DFT results

- C5H6N2O5 in P-1, +1.2% biaxial strain in the (001) plane: rVV10 reciprocal of the direction-averaged inverse hole effective mass 2.165 mₑ, strain energy 0.225 meV atom⁻¹, mean in-plane normal stress in the tension-positive convention 0.338 GPa
- Mo₂SSeTe₂ in R3m: r²SCAN reciprocal of the direction-averaged inverse hole effective mass 1.063 mₑ
- tetragonal NaLaHf<sub>2</sub>O<sub>6</sub> in P4/mmm, #123: SCAN (remark: doubtful) reciprocal of the direction-averaged inverse hole effective mass 1.608 mₑ
- cubic Ba<sub>3</sub>SnO<sub>5</sub> in P-43m, #215: OFR2 (remark: doubtful) reciprocal of the direction-averaged inverse hole effective mass 1.102 mₑ
- tetragonal LiAgAl<sub>2</sub>Se<sub>4</sub> in I-42m, #121: DFT-LDA (remark: doubtful) reciprocal of the direction-averaged inverse hole effective mass 0.849 mₑ
- rhombohedral C<sub>6</sub>H<sub>18</sub>B<sub>3</sub>Cl<sub>6</sub>N<sub>3</sub>Pb<sub>3</sub> in R3c, #161: HSE06+D3(BJ) (remark: doubtful) reciprocal of the direction-averaged inverse hole effective mass 1.908 mₑ
- trigonal NaAlW<sub>2</sub>O<sub>8</sub> in P-3m1, #164: r²SCAN (remark: doubtful) reciprocal of the direction-averaged inverse hole effective mass 2.310 mₑ
- tetragonal MgCu<sub>2</sub>F<sub>12</sub> in P-4m2, #115: optB88-vdW (remark: doubtful: the gap is so narrow that the bands may be inverted) reciprocal of the direction-averaged inverse hole effective mass 2.040 mₑ
- triclinic C<sub>20</sub>H<sub>17</sub>N<sub>3</sub>O<sub>3</sub> in P1, #1, under 0.5 GPa pressure: rVV10 (remark: doubtful) reciprocal of the direction-averaged inverse hole effective mass 8.739 mₑ
- rhombohedral SrZnSi<sub>2</sub>O<sub>6</sub> in R-3, #148: r²SCAN+D3(BJ)-ATM reciprocal of the direction-averaged inverse hole effective mass 1.967 mₑ
- β-oxygen (O), +1% isotropic strain within the (0001) plane: r²SCAN+D3(BJ) (remark: doubtful: two programs disagree under rVV10) reciprocal of the direction-averaged inverse hole effective mass 4.815 mₑ
- PbClI in Pnma: optB88-vdW (remark: doubtful) reciprocal of the direction-averaged inverse hole effective mass 1.581 mₑ
- Zn2GaPN4 in I-4: GGA-PBEsol reciprocal of the direction-averaged inverse hole effective mass 0.998 mₑ, G<sub>VRH</sub> 105.1 GPa, Young's modulus E in the Hill approximation 267.3 GPa, elastic stiffness c11 287.6 GPa, elastic stiffness c12 140.7 GPa
- monoclinic C<sub>12</sub>H<sub>16</sub>CdN<sub>2</sub>O<sub>8</sub> in C2/m, #12, under 1.5 GPa pressure: r²SCAN+D3(BJ) (remark: doubtful) reciprocal of the direction-averaged inverse hole effective mass 3.729 mₑ
- rhombohedral Sr<sub>2</sub>CaB<sub>6</sub>O<sub>12</sub> in R-3, #148: GGA-PBEsol reciprocal of the direction-averaged inverse hole effective mass 2.600 mₑ, median optical transition energy 10.90 eV
- GeSb4STe6 in P-3m1: LDA (VWN) (remark: doubtful: the gap is so narrow that the bands may be inverted) reciprocal of the direction-averaged inverse hole effective mass 0.106 mₑ